Simulation summary

O_i near the a-SiO₂/a-InGaZnO₄ interface, 5.1 Å into the amorphous InGaZnO4 from interface 1, bonded to 1 O at charge +2, bonded to 1 Ga + 1 In + 1 Zn at charge 0 by HSE06 hybrid DFT (remark: one site in one model; the defect moves or rebonds away from this site) → net spin moment (charge state 0) 0.00 μB, length of the O atom's shortest bond, to Ga (charge state 0) 1.847 Å, intrinsic atomic orbital (IAO) charge of the O atom (charge state 0) -0.99 e
amorphous In-Ga-O with In:Ga = 2:1, O atom (bonded to 4 In; 3.81 Å from the defect) at an O vacancy holding one H (charge -1; as H on metal; the missing O was bonded to 2 In and 1 Ga; nearest metals Ga at 1.6 Å, In at 1.9 Å, In at 2.4 Å, In at 3.1 Å and Ga at 3.1 Å) by r2SCAN meta-GGA (remark: not checked against measurements; a learned potential made the glass; metals trap two of the electrons, and in HSE06 such forms are almost never as stable as charge +1; without the cell's charged background, about 0.2 eV higher per unit of positive charge; with the core hole its sign may differ) → initial-state O 1s binding-energy shift (relative to its element's mean in the defect-free film) 0.15 eV, initial-state O 1s binding-energy shift (relative to the same atom without the defect) 0.03 eV
amorphous Ga-Zn oxide (Ga:Zn = 2:1), Zn atom (bonded to 5 O; 3.04 Å from the defect) at interstitial H (charge -1; as H on metal; nearest metals Ga at 1.7 Å, Ga at 1.8 Å, Zn at 2.7 Å, Zn at 3.0 Å and Ga at 3.1 Å) by r2SCAN meta-GGA (remark: such values missed their lab check; a learned potential made the glass; usually not the lowest form at this charge) → quadrupole coupling C_Q of ⁶⁷Zn 39.5 MHz, field-gradient asymmetry η 0.86
gaseous Ni(OH)(iPr-amd), name: (N,N'-diisopropylacetamidinato)(hydroxo)nickel by PBE0-D3(BJ)//ωB97X-D3(BJ) (remark: not checked against measurements; a ground state's spin is unsure) → adiabatic ionization energy 7.13 eV
clean Ir(111), reaction Co(C5H5)(CO)* → Co(C5H5)* + CO* (further dissociation; following CoCp(CO)2 → Co(C5H5)(CO)* + CO*; the grafted Co is bonded to three Ir of the surface), 1.02 nm² cell by RPBE//r2SCAN+rVV10 (remark: not checked against measurements; a structure isn't fully relaxed; other bonds change too; the saddle may be that of another motion; the starting surface has a lower form) → activation barrier (largest rise from a minimum to a saddle) 0.01 eV
amorphous Ga-Zn-O with Ga:Zn = 1:1, O atom (bonded to 1 Ga and 3 Zn; 3.12 Å from the defect) at an O vacancy with one H 2.2 Å away (charge -1; as H on metal; the missing O was bonded to 1 Ga and 3 Zn; the metals nearest to the vacant site are Zn at 1.5 Å, Zn at 1.9 Å, Zn at 2.1 Å, Ga at 2.3 Å and Ga at 3.4 Å) by r2SCAN meta-GGA (remark: such values missed their lab check; a learned potential made the glass; the structure isn't a minimum in HSE06; metals trap two of the electrons; the sign means little, as η is near 1) → quadrupole coupling C_Q of ¹⁷O -2.03 MHz, field-gradient asymmetry η 0.93
clean NiAl(110) surface, ordered monolayer of the carboxylic acid C7H6O2 (R-COOH → RCOO* + ½ H2, R = phenyl), 4.33 molecules per nm², 2 per cell by BEEF-vdW on rev-vdW-DF2 geometries (remark: not checked against measurements) → reaction energy per molecule (from the uncoated surface and the gas, negative if favourable) -1.72 eV, work function of the uncoated surface 4.89 eV
clean TiN(100), surface Ti atom (bonded to 5 N, and to Zn of the adsorbate; level with the adsorbate-free surface's top heavy atom; one of 2 alike) beside the adsorbed product of the step ZnEt2 → ZnEt* + Et*, coverage 0.86 per nm² by RPBE ΔSCF on r2SCAN+rVV10 geometries (remark: its lab check passed, but had no case like this; the product may have lower forms) → core-level Ti 2p3/2 binding-energy shift (relative to the substrate's own line) -0.05 eV
(101) surface of α-cristobalite SiO₂ with 4.9 Q³ silanols/nm², band of the bend of OH bonded to Hf and Si (the higher in wavenumber of 2 such; one mode per cell) at the reacting site after the step Ta-O-H* + HfCl4 → Ta-O-HfCl3* + HCl (earlier: TaCl5 binds at O-H and loses Cl as HCl, then H2O replaces the grafted group's Cl with OH, releasing HCl (four times)), 1.6 nm² cell by rev-vdW-DF2 (remark: not checked against measurements; the product may have lower forms) → infrared intensity (per cell, field normal to the surface) 110 km/mol
Ni(C₂H₅)Cl + Zn(C₂H₅)₂ → Ni(C₂H₅)₂ + Zn(C₂H₅)Cl (gas-phase ligand exchange) by ωB97X-D3(BJ) → Ni-Cl distance (reacting bond in the first reactant) 2.06 Å, Ni-Cl Mayer bond order (reacting bond in the first reactant) 0.93, Hirshfeld charge on the Ni in the first reactant 0.14 e, Zn-C distance (reacting bond in the second reactant) 1.96 Å, Zn-C Mayer bond order (reacting bond in the second reactant) 0.97, Hirshfeld charge on the Zn in the second reactant 0.48 e
aqueous conversion of [Fe(C9H6NO)(H2O)4]²⁺ (octahedral, sextet, ligand bound by 1 phenolic O and 1 ring N) to [Fe(C9H6NO)(H2O)3]²⁺ (trigonal bipyramidal, sextet, ligand bound by 1 phenolic O and 1 ring N), balanced by liquid water; ligand, in any protonation state: 8-hydroxyquinolinate by PBE0-D3(BJ)/SMD//B3LYP-D4 with no outer waters (remark: not checked against measurements; a ligand is largely a radical, so the oxidation state is only formal) → standard Gibbs energy change at 25 °C 23.2 kJ/mol
GaN, (Mn_Ga + Beᵢ) complex, charge +1, spin 5/2, about Cs symmetry, nucleus: Ga with 4 N at 1.91 to 1.96 Å, 3.18 Å from the atom with the most spin, mean of 2 alike by HSE06 hybrid DFT (remark: the isotropic part lacks core polarization) → isotropic ⁶⁹Ga hyperfine coupling a 8.96 MHz, axial ⁶⁹Ga hyperfine coupling b (A∥ = a + 2b) 0.81 MHz
amorphous mixed oxide of indium, gallium and zinc in the atomic proportions 3:2:1, O atom (bonded to 3 In; 3.05 Å from the defect) at interstitial H (charge -1; as a hydroxyl; nearest metals Ga at 2.6 Å, In at 2.7 Å, In at 2.8 Å, In at 3.0 Å and In at 3.4 Å) by LAK on r2SCAN geometries (remark: such values missed their lab check; a learned potential made the glass; it may ionize in a larger cell; metals trap two of the electrons, and in HSE06 such forms are almost never as stable as charge +1) → quadrupole coupling C_Q of ¹⁷O 5.11 MHz
iridium interstitial in amorphous CaMgSi₂O₆, charge -1, Fermi level at mid-gap, mean over cells' lowest sites by PBEsol on r2SCAN geometries (remark: not checked against measurements; a learned potential made the glass) → solution energy (against bulk Ir) 4.38 eV, solution energy (against a free Ir atom) -3.99 eV
CaF2 in Fm-3m, Y on Ca's site, net spin 1 μB at charge 0 and 0 μB at charge -1, in a metastable form at charge -1 by r2SCAN meta-GGA (remark: one charge is never the lowest (negative U); one charge would lose its carrier to a band; from an extrapolated curve; such values missed their lab check) → relaxation energy (charge -1, from the geometry of charge 0) 1.05 eV, Huang Rhys factor (charge -1, from the geometry of charge 0) 25
β-Si₃N₄(0001) surface terminated with 6.0 NH₂ and 6.0 NH per nm², band of the symmetric N-H stretch of NH2 bonded to Si (one mode per cell) at the reacting site before the step N-HfCl3* + N2H4 → N-HfCl2(NHNH2)* + HCl (earlier: HfCl4 binds at N-H and loses Cl as HCl), 1.5 nm² cell by rev-vdW-DF2 (remark: not checked against measurements) → infrared intensity (per cell, field normal to the surface) 2.4 km/mol